r²SCAN run on Ra3Pd2AgCd3 (P-62m) finished: energy of formation = -0.35 eV/atom
r²SCAN run on Ni6SbTe2 (I4mm) finished: energy of formation = -0.13 eV/atom
a calculation of effective masses (r2SCAN on HSE06's structure, without spin-orbit coupling) run on CuAlSn2P4 (I-4) finished: hole mass in the lightest direction = 0.39 mₑ, hole mass in the heaviest direction = 0.50 mₑ, holes' distance to the next band at their edge = 0.00 eV, electrons' least distance to the next band, among the states near their edge = 0.10 eV, holes' least distance to the next band, among the states near their edge = 0.00 eV, mean mass of the heavier carrier in r2SCAN = 0.42 mₑ
r2SCAN+rVV10 run on Cs2Sn2O3 (Pmmn) finished: density = 5.15 g/cm³, energy above competing phases = 6 meV/atom, cohesive energy = 4.06 eV/atom; vs measured: Cs2Sn2O3 (orthorhombic, Pnma): density = 4.84 g/cm³
r2SCAN+rVV10 run on Hf5CSb3 (P63/mcm) finished: energy of formation = -0.70 eV/atom
r2SCAN+rVV10 run on BeSnF4 (C2/c) finished: quadrupole splitting of ¹¹⁹Sn = 3.64 mm/s
r²SCAN run on Mg2Cu2GeSi (P4mm) finished: density = 4.79 g/cm³, energy above competing phases = 44 meV/atom, cohesive energy = 3.47 eV/atom, states at Fermi level = 0.28 per eV per atom
r²SCAN run on La2PI (R-3m) finished: net moment = 0.00 μB/atom
r²SCAN run on MgAg8Sb (P4/m) finished: density = 9.23 g/cm³, energy above competing phases = 58 meV/atom, cohesive energy = 2.75 eV/atom, states at Fermi level = 0.28 per eV per atom
HSE06+D3 run on Cu3Ga3Te2I8 (C222) finished: net moment = 0.00 μB/atom
G0W0 from r2SCAN run on thorium nitride bromide (ThNBr) (P4/nmm), start: r²SCAN finished: least direct gap by G0W0 from r2SCAN = 4.59 eV, excess of the least direct gap over the band gap by G0W0 from r2SCAN = 0.34 eV
HSE run on KAgSc2O4 (P-3m1) finished: calculated band gap = 4.26 eV